DFT results

| Compound | Space group | Theory | Lowest optical phonon frequency at Γ (imaginary shown as negative) [cm⁻¹] |
|---|---|---|---|
| CaPd₂Au₄ | No. 139 | PBEsol | 46.86 |